DFT results

low-cristobalite SiO2(101) covered with NH2 at an areal density of 4.9 nm⁻², C atom (in C4H10AlO; bonded to H, O and 2 C) of the adsorbed product of the step N-H* + AlMe2(OiPr) → N-AlMe(OiPr)* + CH4, coverage 0.61 per nm² / PBEsol ΔSCF on r²SCAN+rVV10 geometries (remark: its lab check passed, but had no case like this; one of several forms of this termination; the surface is metastable, as it has a lower form; the product may have lower forms) / core-level C 1s binding energy (from the vacuum level of the adsorbate-free surface, calibrated to one measured line) 290.43 eV
(0001)-oriented α-Al2O3 with its surface hydroxylated to 15.3 bridging OH per nm², C atom (bonded to 3 C; 3.0 Å above the adsorbate-free surface's top heavy atom) of intact adsorbed Mg(EtCp)2, coverage 0.73 per nm² / r²SCAN ΔSCF on r²SCAN+rVV10 geometries (remark: its lab check passed, but had no case like this; partly dissociated, with a bond stretched by over 18%) / core-level C 1s binding energy (from the vacuum level of the adsorbate-free surface, calibrated to one measured line) 286.97 eV
p(2×2) asymmetric-dimer reconstruction of clean Ge(100), C atom (bonded to 2 H and 2 C; one of 2 alike) of intact adsorbed BuSH, coverage 0.78 per nm² / HSE06 ΔSCF on r²SCAN+rVV10 geometries (remark: its lab check passed, but had no case like this) / core-level C 1s binding energy (from the vacuum level of the adsorbate-free surface, calibrated to one measured line) 289.98 eV
a-Ta2O5 (4.7 OH/nm²), C atom (in C9H21O3Ti; bonded to H, O and 2 C; one of 3 alike) of the adsorbed product of the step O-H* + Ti(OiPr)4 → O-Ti(OiPr)3* + iPrOH, coverage 0.79 per nm² / r²SCAN ΔSCF on r²SCAN+rVV10 geometries (remark: its lab check passed, but had no case like this; one small patch, and a learned potential made the glass; the surface is metastable, as it has a lower form; the product may have lower forms) / core-level C 1s binding energy (from the vacuum level of the adsorbate-free surface, calibrated to one measured line) 291.00 eV
uncovered (111) face of aluminum, C atom (in CO; bonded to O, and to Al of the surface) of the adsorbed product of the step CoCp(CO)2 → Co(C5H5)(CO)* + CO*, coverage 0.91 per nm² / r²SCAN ΔSCF on r²SCAN+rVV10 geometries (remark: its lab check passed, but had no case like this; the product may have lower forms) / core-level C 1s binding energy (from the Fermi level, calibrated to one measured line) 285.73 eV
uncovered (110) face of tungsten, C atom (bonded to O and Co, and to 3 W of the surface; one of 2 alike) of intact adsorbed CoCp(CO)2, coverage 0.88 per nm² / PBEsol ΔSCF on r²SCAN+rVV10 geometries (remark: its lab check passed, but had no case like this; at best metastable, as a reacted form is lower) / core-level C 1s binding energy (from the Fermi level, calibrated to one measured line) 284.87 eV
pristine (001) facet of C54-type TiSi2, C atom (bonded to 3 H and B) of intact adsorbed BMe3, coverage 0.64 per nm² / r²SCAN ΔSCF on r²SCAN+rVV10 geometries (remark: its lab check passed, but had no case like this; the thin slab distorts; the surface is metastable, as it has a lower form; a bond of the surface opens) / core-level C 1s binding energy (from the Fermi level, calibrated to one measured line) 284.07 eV
clean β-Si3N4(0001) surface, C atom (in C12H9Co2O6; bonded to C and 2 Co, and to Si of the surface) of reacted dicobalt hexacarbonyl tert-butylacetylene (split into C12H9Co2O6 (on N and Si) and H (on N)), coverage 0.67 per nm² / PBEsol ΔSCF on r²SCAN+rVV10 geometries (remark: its lab check passed, but had no case like this; the surface is metastable, as it has a lower form; other products may be lower) / core-level C 1s binding energy (from the vacuum level of the adsorbate-free surface, calibrated to one measured line) 289.13 eV
bare monoclinic HfO2(001), C atom (bonded to 2 H, C and Zn) of intact adsorbed ZnEt2, coverage 0.95 per nm² / PBEsol ΔSCF on r²SCAN+rVV10 geometries (remark: its lab check passed, but had no case like this; the surface is metastable, as it has a lower form) / core-level C 1s binding energy (from the vacuum level of the adsorbate-free surface, calibrated to one measured line) 289.29 eV
bare MgO(100), C atom (bonded to 3 H and C; one of 4 alike) of intact adsorbed Si(OEt)4, coverage 0.71 per nm² / PBEsol ΔSCF on r²SCAN+rVV10 geometries (remark: its lab check passed, but had no case like this) / core-level C 1s binding energy (from the vacuum level of the adsorbate-free surface, calibrated to one measured line) 289.63 eV
AlN(0001), with three F for every four top Al atoms, C atom (bonded to O and 2 C; one of 2 alike) of intact adsorbed acetylacetone (enol), coverage 1.00 per nm² / PBEsol ΔSCF on r²SCAN+rVV10 geometries (remark: its lab check passed, but had no case like this; the slab has an unscreened polarization field; the slab's own field lowers the top's lines by roughly 0.55 eV against the substrate's; a bond of the surface opens; less sure, as electrons probably drifted into a level that the hole pulls down) / core-level C 1s binding energy (from the vacuum level of the adsorbate-free surface, calibrated to one measured line) 293.59 eV
uncovered (110) face of tantalum, C atom (in C10H8Mg; bonded to H and 2 C, and to 3 Ta of the surface) of reacted MgCp2 (split into C10H8Mg (on Ta) and 2 × H (on Ta)), coverage 0.81 per nm² / PBEsol ΔSCF on r²SCAN+rVV10 geometries (remark: its lab check passed, but had no case like this; other products may be lower) / core-level C 1s binding energy (from the Fermi level, calibrated to one measured line) 284.81 eV